Calculated properties

a regular Si-Si bond with added NH near the interface of SiO2 on relaxed Si0.25Ge0.75(001) (0.7 Å into the Si0.25Ge0.75 from interface 2) was studied in r2SCAN meta-GGA (remark: one site in one model; one charge is only metastable; a lower structure may be missing; its rebonding leaves an atom further out short of a bond; the same calculation in HSE06 missed its lab check), where its thermodynamic charge transition level ε(0/-1) referenced to the Si₀.₂₅Ge₀.₇₅ valence band maximum equals 1.92 eV, its thermodynamic charge transition level ε(0/-2) referenced to the Si₀.₂₅Ge₀.₇₅ valence band maximum equals 1.30 eV and its thermodynamic charge transition level ε(-1/-2) referenced to the Si₀.₂₅Ge₀.₇₅ valence band maximum equals 0.69 eV.
Within DD-RSH-CAM, a N-on-As substitution (NAs) in ordered In₀.₂₅Al₀.₇₅As [P4̄3m, No. 215] (alloy with an ordered atomic arrangement) (remark: this charge state isn't settled) is found to have a shortest N–Al separation, defect charge 0 of 1.98 Å, a N off-site displacement, q = 0 of 0.06 Å, a shortest N–Al separation, defect charge -1 of 1.95 Å, a N off-site displacement, q = -1 of 0.19 Å, a shortest N–Al separation, defect charge -2 of 1.85 Å and a N off-site displacement, q = -2 of 0.57 Å.
A knocked-on indium atom in InP [F4̄3m, No. 216] (primary knock-on atom with 4 bonds to P, initial kinetic energy 14.3 eV, directed along [0.34 0.92 -1], 49° from head-on with a bonded neighbor, aimed 1.0 Å wide of the In atom 4.0 Å ahead, one 144-atom simulation at 0 K) was studied in PBEsol on r2SCAN geometries (remark: not checked against measurements), where its E_stored (relaxed defect configuration) equals 4.84 eV.
Within DD-PBE0 on HSE06 geometries, N on O's site next to Nb on Hf's site in monoclinic HfO2 [P21/c] (charge +1, spin 1/2, on the O site with 3 Hf at a mean 2.08 Å, about C1 symmetry, nucleus: O with 3 Hf at 2.02 to 2.16 Å, 2.8 Å from the atom with the most spin) (remark: this charge is never the stable one) is found to have a ¹⁷O isotropic hyperfine coupling constant of -9.07 MHz, a uniaxial hyperfine constant b of the oxygen-17 nucleus (A∥ = a + 2b) of -4.89 MHz, an e²qQ/h for ¹⁷O of 0.89 MHz and a ∫(ρ↑ − ρ↓) dV over the atom's Voronoi cell of 0.028 electrons.
Within a mean-field microkinetic model on optB88-vdW//rev-vdW-DF2 (worse than guessing on published processes), thermal atomic layer deposition of MoSi₂ on the Si-terminated (101̄1) surface of hexagonal MoSi₂ using MoCl₄ followed by SiH₃CH₃ (doses: 10 Pa for 2 s then 100 Pa for 10 s, with 5 s purges) (remark: this model missed its lab check; some by-products' volatility is assumed; saturation is unsure, as dense layers rebuild the surface; self-limited growth, off the film's composition, with solid C favoured) is found to have a net Mo GPC at 200 °C of 0.24 atoms/nm² and a net Si GPC at 200 °C of 0.082 atoms/nm².
A Si atom (bonded to 1 H at 1.74 Å and 4 C at 1.89 to 1.97 Å; bonded to the added H; 3.7 Å into the 4H-SiC from the interface) at interstitial H (charge -1; 3.7 Å into the 4H-SiC from the interface) in a stack of nitrided 4H-SiC(112̄0)/SiO₂ stack was studied in r2SCAN ΔSCF on HSE06 geometries (remark: atoms' shifts narrowly missed their lab check; one small model of the interface; the frozen core made Si's shifts 12% too large in test molecules), where its Si 2p chemical shift relative to the same atom in the absence of the defect equals -0.63 eV.
Within ωB97M-V//ωB97X-D3(BJ), the reactant complex of the gas-phase abstraction Rh(MeCp)(chd) + OH → Rh(cyclo[CH2CHCHCHCHCH])(MeCp) + H2O (doublet; chd: 1,3-cyclohexadiene) (remark: not checked against measurements) is found to have a H_rel (298 K, separated reactants as zero) of -135.0 kJ mol⁻¹.
interstitial H near the interface of HfO2 on Ge(001) (5.3 Å into the Ge from interface 2, the lower (001) face of Ge against HfO2, bonded to 2 Ge at charge +1, bonded to 1 Ge at charge -1) was studied in TASK (remark: one site in one model; its depth differs with its charge; the same calculation in HSE06 missed its lab check), where its spacing of the (q/q−1) and (q+1/q) charge transition levels, U_eff = ε(q/q−1) − ε(q+1/q), at q = 0 equals -0.46 eV.